Computed values

Within r²SCAN+rVV10, VNb3La4O16 (space group P-4) is found to have a cell volume per atom of 13.9 Å³ per atom.

Within DFT (r2SCAN), Ga4CaSrO8 (space group Imm2) is found to have a formation energy of -2.45 eV/atom.

MnTl2Cl4 (space group I4/mmm) was studied in r²SCAN+rVV10, where its maximum atomic magnetic moment μ_max equals 4.34 Bohr magnetons, its magnetisation μ0M equals 0.00 T and its min(E_non-FM) − EFM equals -61 meV per magnetic atom.

Experiment gives Sr2SiO4 (phase not stated) a density of 4.5 g/cm³. Within DFT (r2SCAN), β-Sr2SiO4 (space group P21/c) is found to have a density of 4.54 g/cm³, an energy relative to competing phases of -59 meV atom⁻¹ and a cohesive energy (E_coh) of 6.08 eV/atom.

Within GIPAW in r²SCAN-L, on the structure from r²SCAN, CdMgGe2P4 (space group I-4) is found to have a δ(²⁵Mg) of 68.0 ppm.

inverse spinel SnMg2O4 (space group Imma) was studied in the Bethe-Salpeter equation (on r²SCAN's bands), where its BSE binding energy of the lowest singlet exciton equals 0.439 eV, its polarization-maximized oscillator strength of the lowest bright excitonic transition equals 1.4 per nm³, its first bright exciton's total oscillator strength equals 0.46 per nm³, its offset above S1 of the lowest singlet exciton that is not optically dark equals 65 meV and its energy separation from S1 to the first bright excitonic state equals 65 meV.

Experimentally, Cr2MnO4 (Fd-3m) has a density of 4.97 g/cm³ (cubic, 293 K). Within r²SCAN+U+rVV10, manganochromite (Cr2MnO4) is found to have a density of 4.95 g/cm³ and an energy relative to competing phases of -45 meV atom⁻¹.

Within DFT (r2SCAN), the (105) facet of ZnSc4 (space group I4/mmm) is found to have a surface energy per unit area of 1.25 J m-2.

Within hybrid DFT (HSE06), SrGa4O7 (space group C2/c) is found to have a theoretical bandgap energy of 4.41 eV.

Within r²SCAN+rVV10, CaGeSe2 (space group Pm) is found to have a formation energy of -1.25 eV/atom.

ZnCa2O3 (space group Cmc21) was studied in DD-RSH-CAM with spin-orbit coupling, where its theoretical DD-RSH-CAM direct–fundamental gap difference Eg,dir − Eg equals 0.05 eV.

Ta4CoC2 (space group P63/mmc) was studied in DFT (r2SCAN), where its density equals 14.10 g/cm³, its energy relative to competing phases equals 123 meV atom⁻¹, its cohesive energy (E_coh) equals 7.87 eV/atom and its total DOS at the Fermi energy equals 0.32 per eV per atom.

The (121) surface of Sc4SiTe3 (space group P2/c) was studied in r²SCAN+rVV10, where its vacuum work function equals 3.54 eV.

InCuSeS (space group I212121) (temperature: 300) was studied in hybrid DFT (HSE06), where its c-axis lattice thermal conductivity at 300 K from the Boltzmann transport equation with HSE06 equals 5.72 W/(m K).

CaSnN2 (space group Pna21) was studied in DFT (r2SCAN), where its net spin moment equals 0.00 μB per atom.

Within DFT (r2SCAN), Hg2Mg3Se5 (space group C2) (carriers: holes, per-atom: 0.1) is found to have a SC transition temperature (r2SCAN, hole-doped, 0.1 h⁺/atom) of 0.6 K, a superconducting critical temperature Tc at a hole doping of 0.1 per atom (anisotropic theory, r2SCAN) of 0.6 K, a λ (r2SCAN, 0.1 holes/atom) of 0.50 and a r2SCAN ωln for hole doping of 0.1 per atom of 5.7 meV.

YSbS3 (space group P21/m) was studied in r²SCAN+D4, where its 4ph scattering rate Γ_4ph normalised by the total rate for heat-carrying modes at 300 K (BTE with r2SCAN force constants) equals 4.0 %, its phonon mean free path at 50% cumulative lattice thermal conductivity at 300 K (BTE, r2SCAN) equals 17.1 nm, its isotropic average of the lattice thermal conductivity tensor at 300 K without isotopic disorder (phonon Boltzmann equation, r2SCAN meta-GGA) equals 2.73 W/(m K) and its lattice thermal conductivity along the most conductive direction at 300 K (dispersion-corrected r2SCAN) equals 5.1 W/(m K).

Y4P2Cl3 (space group P-3m1) was studied in vdW-DF-cx, where its formation energy equals -1.94 eV/atom.

Within DFT (r2SCAN), GaKSb4 (space group Pnma) is found to have a cell volume per atom of 33.5 Å³ per atom.

YNa3Si6O15 (space group C2/m) was studied in DFT (r2SCAN), where its cell volume per atom equals 13.4 Å³ per atom.

CuAuTeSe3 (space group P21/m) was studied in Boltzmann equation in r²SCAN (remark: without scattering by electrons), where its ratio of κL in the most conductive direction to that in the least conductive at 300 K (Boltzmann transport, r²SCAN) equals 2.97, its 300 K lattice thermal conductivity (LTC) in the lowest-κ direction from r2SCAN Boltzmann transport calculations equals 1.42 W/(m K), its κl,avg (300 K, phonon BTE, r2SCAN) equals 3.07 W/(m K) and its direction-averaged κL (r2SCAN, 300 K, 50 nm grains) equals 1.5 W/(m K).

Within PBE0, SnS2O6F2 (space group P21/c) is found to have a theoretical bandgap energy of 6.43 eV.

Within DFT (r2SCAN), the (111) facet of SnZrO4 (space group P2/c) is found to have a surface energy per unit area of 1.31 J m-2.

In experiments on P2O5 (amorphous), the bulk modulus is 25.3 GPa. P2O5 (space group Fdd2) was studied in r²SCAN+rVV10, where its K0 equals 50 GPa.

Ga2Cu2TeS3 (space group C2) was studied in DFT (r2SCAN), where its cell volume per atom equals 20.6 Å³ per atom.

Within DFT (r2SCAN), Zn6Ni7Ge2 (space group Fd-3m) is found to have a formation energy of -0.23 eV/atom.

Mg8ZnN6 (space group P63/mcm) was studied in r²SCAN's bands fitted to HSE06's (with spin-orbit coupling), where its HSE06 band gap of the underlying bands, including spin–orbit coupling equals 2.18 eV.

ZnCdTe2 (space group P-4m2) was studied in r²SCAN+rVV10, where its density equals 5.76 g/cm³, its energy relative to competing phases equals 12 meV atom⁻¹ and its cohesive energy (E_coh) equals 2.52 eV/atom.

Within r²SCAN+rVV10, the (100) facet of irarsite (IrAsS) (space group P213) is found to have a surface energy per unit area of 1.77 J m-2.

Experimentally, CdS (greenockite, P63mc) has a formation enthalpy of -0.839 eV/atom (298.15 K). B1 CdS was studied in DFT (r2SCAN), where its formation energy equals -0.73 eV/atom.

Within a calculation of effective masses (r²SCAN on HSE06+D3's structure, without spin-orbit coupling), cristobalite-like GeSe2 (space group I-42d) is found to have an electron DOS mass of 0.86 m_e, a m*_DOS,h of 0.67 m_e, an average hole effective mass of 0.66 m_e, a minimum energy separation to the next conduction band for states near the CBM of 0.00 eV, a smallest principal value of the conduction-band effective mass tensor of 0.48 m_e and a m*e along the heaviest axis of 0.55 m_e.

Within DFT (r2SCAN), mu-Fe7W6 is found to have an elastic shear modulus of 111 GPa and a Young's modulus E of 286 GPa.